DFT results

scalar-relativistic r2SCAN run on pair of neutral Ca and Ba atoms in vacuum, vs. E_cm, classical scattering on the repulsive part of V(r), lowest state found (remark: not checked against measurements) finished: σ_m at 100 eV = 5.09 Å², σ_m at 300 eV = 2.98 Å²
scalar-relativistic r2SCAN run on pair of neutral Si and Y atoms in vacuum, vs. E_cm, classical scattering on the repulsive part of V(r), lowest state found (remark: not checked against measurements) finished: σ_m at 100 eV = 3.93 Å², σ_m at 300 eV = 2.27 Å², σ_m at 1000 eV = 1.07 Å², σ_m at 3000 eV = 0.505 Å²
scalar-relativistic CCSD(T) run on pair of neutral Be and Ge atoms in vacuum, vs. E_cm, classical scattering on the repulsive part of V(r), lowest state found (remark: not checked against measurements) finished: σ_m at 100 eV = 1.92 Å², σ_m at 300 eV = 1.00 Å², σ_m at 1000 eV = 0.423 Å², σ_m at 3000 eV = 0.164 Å²
scalar-relativistic Hartree-Fock run on pair of neutral Sb and La atoms in vacuum, vs. E_cm, classical scattering on the repulsive part of V(r), lowest state found (remark: not checked against measurements) finished: σ_m at 100 eV = 6.44 Å², σ_m at 300 eV = 3.94 Å², σ_m at 1000 eV = 2.16 Å², σ_m at 3000 eV = 1.14 Å²
scalar-relativistic PBE0 run on pair of neutral N and W atoms in vacuum, vs. E_cm, classical scattering on the repulsive part of V(r), lowest state found (remark: not checked against measurements) finished: σ_m at 100 eV = 2.63 Å², σ_m at 300 eV = 1.66 Å², σ_m at 1000 eV = 0.856 Å², σ_m at 3000 eV = 0.409 Å²
scalar-relativistic r2SCAN run on pair of neutral Zn and Nb atoms in vacuum, vs. E_cm, classical scattering on the repulsive part of V(r), lowest state found (remark: not checked against measurements) finished: σ_m at 100 eV = 4.10 Å², σ_m at 300 eV = 2.53 Å², σ_m at 1000 eV = 1.40 Å², σ_m at 3000 eV = 0.755 Å²
scalar-relativistic MP2 run on pair of neutral Li and Ar atoms in vacuum, vs. E_cm, classical scattering on the repulsive part of V(r), lowest state found (remark: not checked against measurements) finished: σ_m at 100 eV = 1.69 Å², σ_m at 300 eV = 0.738 Å², σ_m at 1000 eV = 0.274 Å², σ_m at 3000 eV = 0.0871 Å²
scalar-relativistic PBE0 run on pair of neutral Ti and Bi atoms in vacuum, vs. E_cm, classical scattering on the repulsive part of V(r), lowest state found (remark: not checked against measurements) finished: σ_m at 100 eV = 5.06 Å², σ_m at 300 eV = 3.09 Å², σ_m at 1000 eV = 1.65 Å², σ_m at 3000 eV = 0.877 Å²
scalar-relativistic CCSD(T) run on pair of neutral Si and Xe atoms in vacuum, vs. E_cm, classical scattering on the repulsive part of V(r), lowest state found (remark: not checked against measurements) finished: σ_m at 100 eV = 4.66 Å², σ_m at 300 eV = 2.62 Å², σ_m at 1000 eV = 1.30 Å²
scalar-relativistic PBE0 run on pair of neutral Cr and Fe atoms in vacuum, vs. E_cm, classical scattering on the repulsive part of V(r), lowest state found (remark: not checked against measurements) finished: σ_m at 100 eV = 2.82 Å², σ_m at 300 eV = 1.79 Å², σ_m at 1000 eV = 0.993 Å², σ_m at 3000 eV = 0.520 Å²
scalar-relativistic MP2 run on pair of neutral Te and Cs atoms in vacuum, vs. E_cm, classical scattering on the repulsive part of V(r), lowest state found (remark: not checked against measurements) finished: σ_m at 100 eV = 6.48 Å², σ_m at 300 eV = 3.99 Å²
scalar-relativistic PBE0 run on pair of neutral Te and I atoms in vacuum, vs. E_cm, classical scattering on the repulsive part of V(r), lowest state found (remark: not checked against measurements) finished: σ_m at 100 eV = 6.13 Å², σ_m at 300 eV = 3.86 Å², σ_m at 1000 eV = 2.16 Å², σ_m at 3000 eV = 1.15 Å²